rev-vdW-DF2 predicts that CH$_{3}$OH adsorbed on O-precovered Ru(0001) with 9.8 O atoms per nm² (1.02 nm² cell) (remark: this method missed its lab check on clean surfaces) has an adsorbate binding energy (negative = attractive) of -1.18 eV and an adsorption energy penalty vs. the clean surface (positive = weaker binding) of -0.42 eV.
PBEsol (partly with r2SCAN force constants) + T-matrix and Boltzmann transport predicts that $\mathrm{As_{i}}$ in gallium nitride (charge +3, no free-carrier scattering, 1e20 defects/cm³) (remark: the same calculation in r2SCAN missed its lab check on dopants that give free carriers; the defect's scattering is probably a little low; rough, as an atom is too loosely held to be harmonic) has a phonon thermal conductivity normal to the c-axis at 300 K of 74.0 W m⁻¹ K⁻¹ and a κ$_{ph}$(300 K) along c of 62.1 W m⁻¹ K⁻¹.
r2SCAN meta-GGA predicts that an O atom (bonded to 3 In and 1 Ga; 3.51 Å from the defect) at interstitial H (charge -1; as H on metal; nearest metals Ga at 1.6 Å, In at 2.3 Å, In at 2.9 Å, In at 3.5 Å and In at 3.6 Å) in amorphous In-Ga mixed oxide with a molar In-to-Ga ratio of 2:1 (remark: not checked against measurements; a learned potential made the glass; usually not the lowest form at this charge; includes a lasting rearrangement of the glass; without the cell's charged background, about 0.2 eV higher per unit of positive charge; with the core hole its sign may differ) has an initial-state ΔBE(O 1s) vs. the O mean in the defect-free film of 0.66 eV and a ΔE$_{B}$(O 1s, initial state) with respect to the same site in the defect-free cell of 0.18 eV.
rev-vdW-DF2 gives the band of the torsion of OH bonded to Si (2 modes per cell) at the reacting site before the step O-H* + MoO2Cl2 → O-MoO2Cl* + HCl on OH-terminated Si(111) (one OH per surface Si atom) (1.2 nm² cell) (remark: not checked against measurements; an idealized termination; less sure, as it couples to atoms that were held) an integrated IR absorption intensity per cell, polarised along the surface normal of 0.1 km/mol.
LAK on r2SCAN geometries predicts that an O atom (bonded to 2 Ga and 1 Zn; 2.49 Å from the defect) at an O vacancy with one H 2.4 Å away (charge -1; as H on metal; the missing O was bonded to 3 In and 1 Ga; the metals nearest to the vacant site are Ga at 1.4 Å, In at 1.9 Å, In at 2.1 Å, In at 2.5 Å and Ga at 3.4 Å) in non-crystalline InGaZnO$_{4}$ (remark: such values missed their lab check; a learned potential made the glass; it may ionize in a larger cell; metals trap two of the electrons, and in HSE06 such forms are almost never as stable as charge +1) has a ¹⁷O NMR quadrupolar coupling parameter C_Q of 5.26 MHz.
r2SCAN meta-GGA gives F-containing Ge_3≡Ge dangling-bond site near the nitrided GeO$_{2}$/Ge(001) interface (0.9 Å into the Ge from interface 2) (remark: one site in one model; a metastable level in HSE06; a lower structure may be missing; the defect moves or rebonds away from this site; the same calculation in HSE06 missed its lab check) an ε(-1/-2) − E$_{VBM}$, Ge of 0.25 eV.
rev-vdW-DF2 predicts that an ordered monolayer of the carboxylic acid C13H23F3O2 (R-COOH → RCOO* + H*, R = 12,12,12-trifluorododecyl, H* on a surface anion) on bare wurtzite ZnO(10-10) (2.98 molecules per nm², 1 per cell) (remark: this kind of calculation missed its lab check) has a d$_{SAM}$ (top uncoated-surface atom to top adsorbate atom, excl. H) of 12.1 Å.
RPBE on r2SCAN geometries gives an additional zirconium atom in the amorphous Ru$_{37}$Ta$_{37}$N$_{26}$ matrix (relaxed from the largest voids, mean over sites) (remark: the same calculation in r2SCAN missed its lab check; a learned potential made the glass; single hops understate the barrier to diffusion) a lowest single-hop migration barrier of 1.75 eV and a solution energy at the transition state of the lowest-barrier hop (bulk Zr reference) of 1.22 eV.
r2SCAN+rVV10 gives B1-phase AlN with Be occupying 12.5% and Zr occupying 12.5% of cation sites (stress-free, one quasi-random Al36Be6Zr6N48 cell) a Bader charge of Al (average) of 2.54 e, a Bader charge of Zr (average) of 2.38 e, a Bader charge of Be (average) of 1.74 e and a Bader charge of N (average) of -2.42 e.
DFT-LDA gives B1-phase GaN with Zn occupying 16.7% and Ge occupying 16.7% of cation sites (stress-free, one quasi-random Ga32Zn8Ge8N48 cell) (remark: the same calculation in HSE06 missed its lab check) a computed E$_{gap}$ (counting any defect levels) of 0.04 eV.
rev-vdW-DF2 gives F absorbed interstitially just beneath the CoSi(100) surface with Co/Si termination (the most weakly bound atom of an adsorbed layer of 5.1 F atoms/nm² (4 per cell), with the others left on the surface, most stable site 2.15 to 4.3 Å deep) (remark: this method missed its lab check on pure metals; metastable, as a structure with a displaced host atom lies lower) an energy difference ΔE with respect to F at the surface adsorption site of 5.37 eV.
r2SCAN meta-GGA gives $\mathrm{Mo_{Si}}$ in 3C-silicon carbide [F-43m] (net spin 0 μB at charge +2 and 1 μB at charge +1) (remark: such values missed their lab check) a structural relaxation energy of the q = +2 state from the atomic positions of the q = +1 state of 0.29 eV, a Huang-Rhys parameter for charge state +2, from the relaxed geometry of charge state +1 of 3.4, an effective phonon energy ħΩ in charge state +2, along the +2/+1 configuration coordinate of 77 meV, a structural relaxation energy of the q = +1 state from the atomic positions of the q = +2 state of 0.30 eV, a Huang-Rhys parameter for charge state +1, from the relaxed geometry of charge state +2 of 3.5 and an effective phonon energy ħΩ in charge state +1, along the +2/+1 configuration coordinate of 77 meV.
r2SCAN meta-GGA gives cubic BN (F-43m) with O on 3.12% of the N sites (2.7×10²¹ cm⁻³) (periodic array of neutral dopants, at the undoped r2SCAN lattice) (remark: not checked against measurements) a change in Fermi level penetration into the conduction band caused by the spin–orbit interaction (undoped host, rigid-band model, matched electron concentration) of 0.000 eV.
HSE06 on r2SCAN+rVV10 geometries predicts that gadolinium-doped o-HfO$_{2}$ (Pbcn), dopant content 6.25% of cation sites, compensating oxygen-vacancy content 1.56% of oxygen sites (clamped to the polar phase's (111) plane at +3% biaxial strain, in its own lowest orientation, one quasi-random Hf30Gd2O63 cell) (remark: not checked against measurements; 4f levels left out) has a computed E$_{gap}$ (counting any defect levels) of 5.08 eV.
rev-vdW-DF2 predicts that adsorbed SiH$_{3}$ on tetragonal WSi$_{2}$(112) (Si termination, 12.9 O/nm² preadsorbed) (1.24 nm² cell) (remark: the surface itself rearranges; may include a further rebuilding of the surface) has a Bader charge on the adsorbate (net) of -0.03 e, a ΔΦ$_{ads}$ of -0.21 eV and a highest adsorbate normal-mode frequency (harmonic approximation) of 2183 1/cm.
rev-vdW-DF2 on r2SCAN+rVV10 geometries gives one Cr atom on free-standing pristine monolayer 1H-MoS$_{2}$, at 2% biaxial tension (remark: not checked against measurements; assumes that the spin changes freely) an activation energy for penetration of the sheet from the site where it lands of 1.39 eV.
transition-state theory on r2SCAN+rVV10 with PBEsol's prefactor predicts that an isolated Cu adatom at the B-type step (triangular microfacet) on Pd(111) (remark: this method missed its lab check on barriers; the slab's magnetism may be an artefact; the prefactor is assumed, and may be tenfold off) has a k$_{ex}$,down per path (T = 25 °C) of 2.5e+07 s⁻¹, a k$_{ex}$,down per path (T = 100 °C) of 2.5e+08 s⁻¹, a k$_{ex}$,down per path (T = 250 °C) of 3.4e+09 s⁻¹ and a k$_{ex}$,down per path (T = 400 °C) of 1.4e+10 s⁻¹.
r2SCAN meta-GGA gives N on O's site next to Y on Hf's site in HfSiO4 [I41/amd] (in its lowest form at each charge) (remark: the pair may not be bound; the supercell may bias an open shell's anisotropy; not checked against measurements) a lowest principal elastic dipole moment at charge -1 and E$_{F}$ = E$_{v}$ (positive sign: defect expands the lattice) of 14.9 eV, an elastic dipole tensor, middle principal component, q = -1, E$_{F}$ at VBM, positive if the defect expands the lattice of 16.8 eV and a maximum eigenvalue of the elastic dipole tensor P$_{ij}$ for q = -1 and E$_{F}$ = E$_{VBM}$ (positive = expansive) of 19.9 eV.
HSE06 on r2SCAN geometries predicts that an O atom (bonded to 2 In and 2 Zn; 3.69 Å from the defect) at interstitial H (charge +1; as a hydroxyl; nearest metals Zn at 2.4 Å, Ga at 2.4 Å, Zn at 2.6 Å, In at 2.7 Å and Ga at 3.3 Å) in non-crystalline In–Ga–Zn oxide with [In]:[Ga]:[Zn] = 1:1:4 (remark: such values missed their lab check; a learned potential made the glass; includes a lasting rearrangement of the glass) has a ¹⁷O NMR quadrupolar coupling parameter C_Q of -2.05 MHz.
r2SCAN+rVV10 on rescaled r2SCAN geometries gives the V_Si–H complex in hexagonal tantalum disilicide [P6$_{2}$22] (H next to 2 Ta and 2 Si) (remark: not checked against measurements) an E$_{b}$ of interstitial H to the vacancy (no ZPE, E$_{b}$ > 0 for attraction) of 0.99 eV and a trapping energy of interstitial hydrogen at the vacancy (positive if trapping is favourable, including r2SCAN zero-point energy) of 1.02 eV.
r2SCAN+rVV10 predicts that wurtzite AlN co-doped with Mg (8.33% of cation sites) and Ti (8.33% of cation sites) ((0001) film at +2% biaxial strain, one quasi-random Al40Mg4Ti4N48 cell, uniform polarization reversal through the layered hexagonal structure) (remark: this method missed its lab check; real films switch at far lower fields) has an intrinsic switching field from the maximum slope of the energy path, forward of 20.5 MV/cm and an E$_{c}$ (intrinsic, max. path slope, backward) of 19.5 MV/cm.
HSE06 hybrid DFT predicts that $\mathrm{Ba_{Zr}}$ in baddeleyite (zirconia) (net spin 1 μB at charge -1 and 0 μB at charge -2) (remark: one charge is never the lowest (negative U); the host also self-traps holes; from an extrapolated curve; such barriers missed their lab check, and real ones can be far lower) has a ΔE$_{b}$ for hole capture, q = -2 (classical, from potential energy curves along the configuration coordinate) of 0.02 eV.
DFT (PBEsol) predicts that Ti/Ta(110), single adatom at a close-packed step (remark: the same calculation in r2SCAN+rVV10 missed its lab check on barriers; functionals disagree on its spin) has an upper-terrace diffusion barrier (hopping) of 0.256 eV, an activation energy for adatom hopping along the foot of the step of 0.341 eV, a step-edge crossing barrier for a downward hop, referenced to the adatom at the upper edge of 1.455 eV, an E$_{ES}$ (hopping), descent saddle relative to terrace saddle of 1.149 eV, an interlayer diffusion barrier by the exchange (push-out) mechanism, from the upper step edge of 0.612 eV and an additional step-edge barrier for exchange descent, taken as descent saddle energy minus terrace saddle energy of 0.305 eV.
harmonic transition-state theory on r2SCAN+rVV10//rev-vdW-DF2 predicts that CH$_{2}$CCH* → CHCCH* + H* on Al/Ru-terminated RuAl(110) (remark: the same calculation in rev-vdW-DF2 missed its lab check on barriers; the slab's lower magnetic state isn't used) has a log10 of the forward rate constant in s⁻¹ at 200 °C of 7.1, a log10 of the forward rate constant in s⁻¹ at 300 °C of 8.1, a log10 of the forward rate constant in s⁻¹ at 400 °C of 8.9 and a log10(k$_{rev}$/s⁻¹) at 300 °C, per site at unit coverages of 7.2.
r2SCAN meta-GGA gives the F-43m AlAs host with germanium incorporated at 1.56% of the aluminum lattice positions (3.4×10²⁰ cm⁻³) (periodic array of neutral dopants, at the undoped r2SCAN lattice, site symmetry -43m) (remark: not checked against measurements) an average distance from Ge to its nearest neighbors of 2.531 Å, a shift of Ge away from its nominal lattice site of 0.00 Å, a net magnetic moment per dopant of 0.63 μB and an average nearest-neighbor distance of the replaced atom in the undoped crystal of 2.459 Å.
r2SCAN meta-GGA predicts that an O atom (bonded to 1 In and 2 Ga; 3.41 Å from the defect) at interstitial H (charge -1; as H on metal; nearest metals In at 1.7 Å, In at 2.3 Å, Ga at 3.0 Å, In at 3.1 Å and Ga at 3.1 Å) in amorphous In-Ga mixed oxide with a molar In-to-Ga ratio of 1:2 (remark: such values missed their lab check; a learned potential made the glass; usually not the lowest form at this charge) has a ¹⁷O NMR quadrupolar coupling parameter C_Q of 6.06 MHz and an electric-field-gradient (EFG) asymmetry η of 0.39.
r2SCAN meta-GGA predicts that interstitial O at the Σ9 (221)[1-10] symmetric tilt grain boundary in CsCl-type NiAl (one solute atom per 0.74 nm²) (remark: not checked against measurements; the cut leaves faces that lie above the crystal's plain ones) has a ΔW$_{sep}$ per solute atom (Rice-Wang), solute at the most stable site of either fracture surface, negative for embrittlement of -1.19 eV and a change in ideal work of separation per area, solute in its most stable free-surface site on either side of -0.26 J/m².
RPBE//rev-vdW-DF2 gives cyclo[CH(O)CHCHCHCHCH]* on Ir(100) (remark: the same calculation in rev-vdW-DF2 missed its lab check) a ΔE$_{f}$ (vs. H$_{2}$O(g), CH$_{4}$(g), H$_{2}$(g)) of 7.50 eV.
RPBE//rev-vdW-DF2 predicts that the dissociation of adsorbed SiI$_{3}$N(C(CH$_{3}$)(NCH(CH$_{3}$)$_{2}$))(CH(CH$_{3}$)$_{2}$) into adsorbed iPr-amd and adsorbed SiI$_{3}$ on the Ni/Si-terminated NiSi(010) surface (axes b < a < c) (iPr-amd: N,N'-diisopropylacetamidinate) (remark: not checked against measurements; the surface itself rearranges; a lower, chelated state may have been missed; an adsorbate has partly split; may include a sideways shift of the top layer, which this method favours) has a reaction energy E$_{rxn}$, non-interacting separate adsorbates of -1.34 eV.
r2SCAN meta-GGA gives an O atom (bonded to 1 In, 1 Ga and 1 Zn; 2.48 Å from the defect) at an O vacancy holding one H (charge +1; as H on metal; the missing O was bonded to 2 In and 2 Zn; nearest metals Zn at 1.5 Å, In at 2.2 Å, In at 2.3 Å, Zn at 2.3 Å and Zn at 3.4 Å) in amorphous In-Ga-Zn oxide (In:Ga:Zn = 3:1:1) (remark: not checked against measurements; a learned potential made the glass; without the cell's charged background, about 0.2 eV higher per unit of positive charge; with the core hole its sign may differ) an initial-state ΔBE(O 1s) vs. the O mean in the defect-free film of -0.13 eV and a ΔE$_{B}$(O 1s, initial state) with respect to the same site in the defect-free cell of -0.13 eV.
ωB97X-D3(BJ) predicts that the entrance-channel complex of gas-phase protonolysis, VOCl$_{3}$ + (CH$_{3}$)$_{3}$CNH$_{2}$ → VO((CH$_{3}$)$_{3}$CNH)Cl$_{2}$ + HCl (singlet) has a r_V–Cl (bond cleaved in the reaction) of 2.23 Å, a V-Cl MBO (bond broken on reaction) of 0.98, a r_H–N (bond cleaved in the reaction) of 1.02 Å, a H-N MBO (bond broken on reaction) of 0.94, a distance between the V and N atoms that become bonded in the reaction of 2.19 Å and a V-N Mayer bond order (bond formed by the reaction) of 0.52.
RPBE on rescaled r2SCAN geometries gives a freestanding 1.1-nm-thick (100)-oriented thin film of cubic purple plague [Fm-3m] (7 atomic layers, both faces Al-terminated, 300 K, current along [011]) (remark: not checked against measurements) a ballistic conductance per width G/W at -0.2 eV relative to the Fermi level of 11.5 G₀/nm, a ballistic conductance per width G/W at -0.1 eV relative to the Fermi level of 11.1 G₀/nm, a ballistic conductance per width G/W at +0.1 eV relative to the Fermi level of 10.5 G₀/nm and a ballistic conductance per width G/W at +0.2 eV relative to the Fermi level of 10.3 G₀/nm.